Calculated properties

With MACE-MPA-0+D3(BJ) (machine-learned potential), we obtain for monoclinic lithium aluminum gallium sulfide Li$_{3}$Al$_{2}$GaS$_{6}$ (space group C2) a volume of 19.1 Å³/atom.
Calculations on YSc3AlN5 (space group Imm2) with DFT-PBEsol yield a volume of 11.4 Å³/atom.